Computed values

compound & symmetry & functional & remark & ΔH$_{f}$ [eV per atom] \\
\hline
MnSbSe$_{2}$I & C2/m, No. 12 & SCAN & doubtful: it includes the strain energy of another functional's geometry & -0.56 \\